DFT results

formula; space group; case; method; computed smallest direct gap [eV]; experiment
gallium nitride(10-10) surface; -; 8.4 Å film; HSE06@PBE; 2.693; bulk GaN (hexagonal, P63mc): band gap = 3.4 eV
InGaPAs; Cm; (010) surface, 6.2 Å film; HSE06@PBE; 1.682; -
TlIn2P3; P3m1; (11-20) surface, 8.4 Å film; DFT-r2SCAN; 1.249; -
InGaSeTe; R3m; sheet, 1 layer; HSE06@PBE; 2.435; -